Task: estimate the HSE result for a Ge atom occupying a Cu lattice site (GeCu) in Pt2CuAl [P4/mmm, no. 123] (1 in 8).
Answer: substitution energy E_sub 0.22 eV

Q: What does LAK give for V3PtS7Te [R3m]?
A: The net magnetization is 0.27 Bohr magnetons per atom.

Q: What does HSE give for As4Te3 [C2/m, no. 12]?
A: The calculated E_gap is 0.00 eV.

Q: What does SOGGA give for Ti9ZnIn2 [P4/mmm, no. 123]?
A: The D(E) averaged from about 0.4 eV below to about 0.4 eV above E_F is 1.300 states/eV per atom.

Q: What does LDA (VWN) give for Sr2CaYMg8Pt4 [Cm, no. 8]?
A: The D(E) averaged from about 0.4 eV below to about 0.4 eV above E_F is 0.544 states/eV per atom.

Task: estimate the r²SCAN result for ordered AuIn0.5Al0.5Te2 [I-42m, no. 121].
Answer: C44 22.98 GPa, ν_H 0.354, isotropic aggregate V_P 3.293 km s⁻¹, polycrystalline transverse sound velocity 1.567 km s⁻¹ and Debye characteristic temperature from elastic data 165.8 K

Task: estimate the GGA-PBEsol result for a (100)-oriented Pd2CuIn surface [I4/mmm, no. 139] (6.1 Å film).
Answer: E_surf 1.51 J m⁻²

Q: What does HSE12s give for a 2D sheet of InSiTe3 [P-31m, no. 162] (1 layer)?
A: The IP is 5.73 eV.

Task: estimate the HSE result for Pd9NiSn2 [P4/mmm] (remark: not the ground state; doubtful).
Answer: D(E) averaged from about 0.4 eV below to about 0.4 eV above E_F 0.652 states/eV per atom

Task: estimate the PET-OMAD-S (machine-learned potential) result for Ti3Au3Zn3AlGa2 [P-1, no. 2].
Answer: mean atomic volume 15.3 Å³ per atom

Q: What does LDA give for a slab model of the (100) surface of K2NaScF6 (about 12 Å thick, with Cl for the outermost F)?
A: The calculated E_gap is 4.07 eV.

Q: What does GGA-PBEsol give for Ga6Se3S2 [C2/m, no. 12]?
A: The calculated E_gap is 0.00 eV.